Computed values

| Formula | System | Theory | Remark | Core-level Ga 2p3/2 binding energy (from the vacuum level of the adsorbate-free surface, calibrated to one measured line) [eV] |
|---|---|---|---|---|
| GaN(10-10) (clean surface) | surface Ga atom (bonded to 3 N, and to C of the adsorbate; level with the adsorbate-free surface's top heavy atom; one of 2 alike) beside intact adsorbed MgCp2, coverage 1.01 per nm² | HSE06 ΔSCF on r2SCAN+rVV10 geometries | its lab check passed, but had no case like this; partly dissociated, with a bond stretched by over 18%; its calibration, in a metal, may not carry over | 1121.70 |